Calculated properties

Formula & Symmetry & System & Method & Remark & Result \\
\hline
step in which adsorbed MoO$_2$Br$_2$ and adsorbed Al react to give adsorbed MoO$_2$Br and adsorbed AlBr on Mo(321) & - & - & harmonic transition-state theory on rev-vdW-DF2 & this method missed its lab check on barriers; the barrier may be too low, as DFT didn't follow the whole path & log10 of the forward rate constant in site⁻¹ s⁻¹ at 200 °C and unit coverages 6.0; log10 of the forward rate constant in site⁻¹ s⁻¹ at 300 °C and unit coverages 7.2; log10 of the forward rate constant in site⁻¹ s⁻¹ at 400 °C and unit coverages 8.1; log10 of the reverse rate coefficient in s⁻¹ per surface site at 300 °C, for unit coverages of the reacting species 5.5 \\
the gas-phase reaction GaH2(OtBu) → GaH + tBuOH & - & - & CCSD(T)//PBE0-D3(BJ) & not checked against measurements & ΔH(298 K) of reaction 123.7 kJ mol⁻¹ \\
Heusler MgNi2In & Fm-3m & r2SCAN structure & DFT (PBEsol) & - & ballistic conductance per unit area across the (001) plane 0.973 ×10¹⁵ S/m²; ballistic conductance per unit area across the (110) plane 0.990 ×10¹⁵ S/m²; ballistic conductance per unit area across the (111) plane 1.03 ×10¹⁵ S/m² \\
CoSi$_2$(111) (bare, Si-Co-Si termination) & - & surface Si atom (bonded to H, 3 Co and 3 Si; level with the adsorbate-free surface's top heavy atom) beside reacted SiH3(NMe2) (split into C2H8NSi (on Co and Si) and H (on Co and Si)), coverage 0.91 per nm² & PBEsol ΔSCF on r2SCAN+rVV10 geometries & its lab check passed, but had no case like this; other products may be lower & silicon 2p3/2 electron binding energy below the Fermi level after calibration against a single experimental peak 99.31 eV; ΔBE(Si 2p3/2) vs. the substrate peak -0.27 eV \\
clean Co(0001) surface & - & Cl atom (in Cl2MoO; bonded to Mo, and to Co of the surface) of the adsorbed product of the step MoO2Cl2 → MoOCl2* + O*, coverage 1.19 per nm² & r2SCAN on r2SCAN+rVV10 geometries & the product may have lower forms & Q$_{Bader}$ of Cl (ground state) -0.52 e; Bader charge on Cl in the core-hole state, including the charge of the hole -0.02 e; number of electrons gained by the adsorbate on core-hole formation from Bader analysis, which overestimates the charge transfer 0.74 \\
the aqueous equilibrium [WO3(OH)]⁻ ⇌ [WO4]²⁻ + H⁺ & - & - & ωB97M-V/SMD//B3LYP-D4 with no outer waters and a literature proton hydration energy & this method missed its lab check; the method's mean absolute error on like measurements is 4.1 log units & pK_a at 25 °C 8.4; standard-state reaction Gibbs free energy (25 °C) 47.7 kJ mol⁻¹ \\
aqueous [Ru(C2H4N4)(H2O)5]³⁺ & - & octahedral, doublet, ligand bound by 1 ring N, protonated at ring N; ligand, in any protonation state: 3-amino-1,2,4-triazole & B3LYP-D4/C-PCM with no outer waters & - & length of the bond between Ru and the ring N of the ligand 1.980 angstrom; shortest Ru–OH2 bond length 2.043 angstrom; largest Ru–O$_w$ bond distance 2.113 angstrom \\
Si(100)(2×1) with two Cl atoms per dimer (one on each Si) & - & etch step (*Si)2(*SiCl)Si• + CH3F(g) → (*Si)2(*SiCl)SiF + CH3(g) (the dangling bond taking F from CH3F), 1.18 nm² cell & r2SCAN+rVV10 & its k-points omit Γ, so the gap may be too wide & position of the slab's highest filled level prior to reaction, with the vacuum level set to zero -6.07 eV; lowest unoccupied orbital energy of the initial slab on the absolute vacuum scale -4.94 eV; position of the slab's highest occupied electronic level after the step and loss of any gaseous product (vacuum level set to zero) -6.27 eV \\
α-cristobalite SiO2(101) with 4.9 F per nm² & - & etch step (*O)3SiF + HF(g) + HF(g) → (*O)2SiF2 + *OH + HF(g) (HF breaking the Si-O back bond, with a second HF as the proton's relay), 1.63 nm² cell & transition-state theory on HSE06-D3(BJ)//r2SCAN+rVV10 with a ωB97M-V cluster correction & r2SCAN+rVV10 missed its lab check on barriers & log base 10 of the per-second reaction rate constant of the adsorbed species at 25 °C -5.3; log base 10 of the per-second reaction rate constant of the adsorbed species at 250 °C 1.7; log base 10 of the per-second reaction rate constant of the adsorbed species at 600 °C 5.2 \\
gas-phase reaction GaCl3(PMe3) → GaCl3 + PMe3 & - & - & PBE0-D3(BJ) & - & Ga-P bond length to the leaving ligand in the reactant 2.375 angstrom; total Mayer-Wiberg bond order to the leaving ligand 0.66; relaxed force constant of the cleaved bond, before cleavage 122 N/m; net charge on the dissociating ligand in the undissociated reactant from Bader analysis 0.34 e; electronic dissociation energy to unrelaxed fragments 228 kJ mol⁻¹ \\
gas-phase elimination of an atomic fluorine anion from InF(NH$_2$)$_2$⁻ to leave In(NH$_2$)$_2$ & - & - & ωB97M-V//ωB97X-D3(BJ) & not checked against measurements & fragmentation energy at 0 K 2.55 eV \\
the aqueous reaction H3PO4 + Zr(OH)3(OSi(OH)3) → Zr(OH)3(OP(O)(OH)2) + Si(OH)4 & - & undissociated molecules at 1 mol/L in pure water, no explicit solvent & r2SCAN-D4/SMD//B3LYP-D4 & checked against only a few measurements & ΔG$_{rxn}$ at 25 °C -11.8 kJ mol⁻¹ \\
interstitial O at the asymmetric 52.2° grain boundary (3 -4 0)/(2 -11 10) (Σ75) in fcc Cu & - & site ranked 50 of 96 from the most stable by a learned potential, 1.04 solute atoms per nm² & r2SCAN + Landauer transport & this method missed its lab check on pure metals' clean boundaries & Δγ$_{GB}$ (specific resistance change from the clean GB) 0.122 fΩ m²; RA 0.318 fΩ m²; average probability of electron reflection 27.1 %; Landauer conductance per unit area 0.8519 ×10¹⁵ S/m² \\
Al$_2$SiO$_5$/GaN(0001) & - & Si atom (bonded to 4 O at 1.56 to 1.73 Å; 4.8 Å into the amorphous Al2SiO5 from the interface at the N face (000-1) of GaN) in a stack & HSE06 hybrid DFT & one small model of the interface & IAO-derived net atomic charge q(Si) in the ground state 1.78 e \\
gaseous GeH(vinyl) & - & name: hydrido(vinyl)germanium & ωB97X-D3(BJ) & - & zero-point energy E$_{ZP}$ 1.313 eV; lowest vibrational frequency in the harmonic approximation 133 cm-1; highest harmonic frequency ω$_{max}$ 3207 cm-1 \\
amorphous InGaZnO$_4$ with a low mass density of 5.24 g cm⁻³ & - & Zn atom (bonded to 4 O at 1.94 to 2.05 Å), defect-free, quenched sample 1 & r2SCAN with semicore states & such values missed their lab check; a learned potential made the glass & C_Q(⁶⁷Zn) 21.1 MHz \\
amorphous InGaZnO_x (In/Ga/Zn molar ratio 3/1/2) & - & Zn atom (bonded to 5 O; to 6 O without the defect; 2.54 Å from the defect) at an O vacancy (charge +2; the missing O was bonded to 1 In and 3 Zn; nearest metals Zn at 2.2 Å, In at 2.3 Å, Zn at 2.5 Å, Zn at 2.5 Å and Zn at 3.4 Å) & r2SCAN meta-GGA & such values missed their lab check; a learned potential made the glass & C_Q(⁶⁷Zn) 27.4 MHz; quadrupole asymmetry parameter η 0.34 \\
product complex for Si(CH$_3$)$_3$(OCH$_3$) + HOSiH$_2$OSiH$_2$OH → Si(CH$_3$)$_3$(OSiH$_2$OSiH$_2$OH) + CH$_3$OH in the gas phase & - & singlet; second reactant: a molecular model of a pair of neighbouring silanols; surface modeled: silica & ωB97M-V//ωB97X-D3(BJ) & not checked against measurements & enthalpy at 298 K with respect to the infinitely separated reactants -64.5 kJ mol⁻¹ \\
the gas-phase dissociative electron attachment e⁻ + SiMe3 → SiMe2 + CH3⁻ & - & - & CCSD(T)//ωB97X-D3(BJ) & not checked against measurements & thermodynamic energy threshold E$_{thr}$ at 0 K 2.59 eV \\
ordered Hf$_{0.5}$Zr$_{0.5}$O$_2$ & Pc, No. 7 & S$_{\mathrm{O}}$ defect, polar orthorhombic phase, Hf and Zr in alternate (001) planes, charge 0, on the O site with 2 Hf at 2.04 to 2.14 Å and 1 Zr at 2.17 Å & r2SCAN meta-GGA & - & Bader effective charge of an individual O atom at a distance of 4.3 Å from the defect center -1.32 e \\
gas-phase dissociative electron attachment e⁻ + disilazane → SiH3NHSiH2 + H⁻ & - & - & PBE0-D3(BJ)//ωB97X-D3(BJ) & not checked against measurements & thermodynamic energy threshold E$_{thr}$ at 0 K 3.07 eV \\
MgZn7Se8 & F-43m & Zr on Mg's site, an ordered alloy & r2SCAN with HSE06 band edges & - & zero-phonon line (ZPL) for hole capture at q = +1 1.50 eV; Franck-Condon shift d$_{FC}$ for capture of a hole by a center of charge +1 0.27 eV; mean phonon energy of the q → q + 1 hole-capture transition with q = +1 25 meV; lower bound on the Huang–Rhys factor S for hole capture in charge state +1 10.6; classical barrier ΔE$_b$ for non-radiative hole capture in the +1 charge state 1.42 eV; FWHM at 300 K of the luminescence from hole capture by a centre of charge +1 0.29 eV \\
cleavage of boron from surface-bound BBB, with B2 and B both staying adsorbed, on tetragonal MoSi$_2$(112) terminated by silicon & - & - & harmonic transition-state theory on r2SCAN+rVV10//rev-vdW-DF2 & the same calculation in rev-vdW-DF2 missed its lab check on barriers; the saddle has no imaginary mode on a rigid slab; the surface itself rearranges; the barrier may be too low, as DFT didn't follow the whole path & base-10 logarithm of the forward reaction rate constant in s⁻¹ at 200 °C 1.3; base-10 logarithm of the forward reaction rate constant in s⁻¹ at 300 °C 3.3; base-10 logarithm of the forward reaction rate constant in s⁻¹ at 400 °C 4.7 \\
clean Ru(0001) surface & - & reaction [C4H9S]* + Hf(OiPr)4 → OiPr* + [C4H9S]Hf(OiPr)3 (Hf(OiPr)4 = tetraisopropoxohafnium) at a full inhibitor layer of butanethiol (bound by BuSH → C4H9S* + ½ H2; 5.7 per nm²), less one molecule per cell,, 1.57 nm² cell & rev-vdW-DF2//r2SCAN+rVV10 & not checked against measurements; a structure isn't fully relaxed; from a constrained structure, not a true saddle & transition-state energy relative to the separated reactants 4.64 eV; barrier height measured from the adsorbed state 5.48 eV \\
five-coordinate site of GaF$_3$(01-12) & - & reaction Ga* + F* + Hhfac(g) → Ga(hfac)* + HF(g) at a top Ga atom (originally bonded to 5 F), 2.01 nm² cell & ωB97M-V//r2SCAN+rVV10 & not checked against measurements & energy change on ligand uptake -1.02 eV \\
sinoite (Si$_2$N$_2$O) & - & H$_{\mathrm{i}}$ defect, charge 0, spin 1/2, about Cs symmetry, nucleus: O with 2 Si at 1.62 Å, 2.34 Å from the atom with the most spin & PBEsol on HSE06 geometries & this charge is never the stable one & isotropic part of the ¹⁷O hyperfine tensor -22.4 MHz; b(¹⁷O) in A∥ = a + 2b -5.68 MHz; ¹⁷O C$_Q$ -5.07 MHz; site spin magnetisation (Voronoi-cell integration) 0.034 electrons \\
polar orthorhombic (Pca21) Hf0.75Zr0.25O2 with La on 6.25% of the cation sites and compensating vacancies on 1.56% of the O sites & - & stress-free, one quasi-random Hf23Zr7La2O63 cell, single domain, axis 1 the long one and 3 along the polarization as counted from fluorite & DFT (PBEsol) & not checked against measurements & elastic modulus C11 350 GPa; elastic modulus C22 358 GPa; elastic modulus C33 358 GPa; elastic modulus C23 123 GPa; elastic modulus C13 112 GPa; elastic modulus C12 139 GPa \\
gas-phase ligand-exchange reaction RhCl(PF₃)₂ + Zn(C₂H₅)₂ → Rh(C₂H₅)(PF₃)₂ + Zn(C₂H₅)Cl & - & - & ωB97X-D3(BJ) & - & r(Rh–C) for the bond formed in the first product 2.06 angstrom; Rh-C Mayer BO (bond formed, product 1) 0.81; Hirshfeld atomic charge of rhodium in product 1 0.04 e; length of the new zinc–chlorine bond in the second reaction product 2.11 angstrom; MBO(Zn–Cl) for the new bond in the second product 1.02; Hirshfeld charge of the zinc atom in the second product 0.50 e \\
TaC & Fm-3m, No. 225 & V_Ta–O complex, O next to 5 Ta, host C displaced off the lattice sites & r2SCAN meta-GGA & - & nearest O–Ta separation 2.20 angstrom; distance from O to the nearest ideal C lattice site (vacant) 0.17 angstrom; distance from O to the nearest Ta vacancy 2.4 angstrom \\
amorphous indium-zinc oxide (1:3 In:Zn) & - & Zn atom (bonded to 4 O; 3.95 Å from the defect) at an O vacancy holding one H (charge +1; as H on metal; the missing O was bonded to 4 Zn; nearest metals Zn at 1.7 Å, Zn at 2.0 Å, Zn at 2.4 Å, Zn at 2.6 Å and Zn at 3.4 Å) & LAK on r2SCAN geometries & such values missed their lab check; a learned potential made the glass; includes a lasting rearrangement of the glass & C_Q(⁶⁷Zn) -23.9 MHz \\
Ta substituting for one Si atom at a depth of 0.4 Å in Si-terminated TaSi$_2$(10-12) & - & - & r2SCAN+rVV10 on rescaled rev-vdW-DF2 geometries & the same calculation in rev-vdW-DF2 missed its lab check on pure metals & substitution energy E$_{sub}$ (Ta on the Si site, elemental solid reference states) 2.00 eV; segregation energy relative to the equivalent site 4.2 Å below the surface (negative if this site is favored) 0.14 eV \\
gaseous Mo(OHCH2O)(OH)I2 & - & - & PBE0-D3(BJ)//ωB97X-D3(BJ) & the singlet is spin-contaminated, so the true gap may be twice this & singlet energy relative to the triplet 38.1 kJ mol⁻¹ \\